compound; space group; case; theory; remark; result
orthorhombic Sc2Se3(001)/cubic Bi2Sn2O7(110) heterointerface; -; -; r2SCAN+rVV10 with HSE06 band edges; -; conduction band step from Bi2Sn2O7 to Sc2Se3 0.22 eV
beta-V2Mg2O7; -; point defect Mo_{V}, 2i Wyckoff site with reduced coordinates (0.46, 0.15, 0.36); r2SCAN with HSE06 band edges; further charges may be stable; transition level ε(+1/0) measured down from the CBM 1.05 eV
V2AgS4; C2/m; -; HSE06 hybrid DFT; -; calculated band-gap energy 0.40 eV
TaCo2Pd; P4/mmm; -; r2SCAN + spin-orbit coupling; -; "MCA constant 0.34 MJ/m³; anisotropy energy E_ani 0.055 meV per magnetic atom"
AlCu3Pt4; I4/mmm; -; r2SCAN meta-GGA; -; spectral width of the hyperbolic regime 0.00 eV
PtCu2Au6; C2/m; -; r2SCAN meta-GGA; -; "platinum electric field gradient (V_zz) 1.26 ×10²¹ V/m²; EFG asymmetry parameter η at the Pt site 0.99"
hexagonal-diamond Ge; P63/mmc; holes; HSE06 + spin-orbit coupling; -; "thermopower at 300 K for a doping level of 1e+18 cm⁻³ 279 uV/K; thermopower at 300 K for a doping level of 1e+19 cm⁻³ 139 uV/K; thermopower at 300 K for a doping level of 1e+20 cm⁻³ 66 uV/K"
MnSiN2; Pna21; -; r2SCAN meta-GGA; -; smallest spin wave velocity 19 km s⁻¹